Task: estimate the DFT-LDA result for TiCrC2 [P4/mmm] (remark: not the ground state).
Answer: net magnetic moment μ 0.00 Bohr magnetons per atom

Task: estimate the DFT (PBEsol) result for PdNi5 [R32] (FM).
Answer: net magnetic moment μ 0.63 Bohr magnetons per atom

Task: estimate the PBE+U result for Sr3V2TlO8 [Aem2].
Answer: net magnetic moment μ 0.02 Bohr magnetons per atom

Task: estimate the PBE+U result for MgNiF4 [Cmmm].
Answer: net magnetic moment μ 0.33 Bohr magnetons per atom